Calculated properties

N on O's site next to interstitial H in HfO2 [Pca21] (charge +2, at a 3-fold site of O, C1 symmetry) was studied in RPBE at r²SCAN's lattice, where its H···O distance from the defect H atom to the nearest acceptor it points toward equals 2.154 Å and its N-H bond distance at the defect site equals 1.023 Å.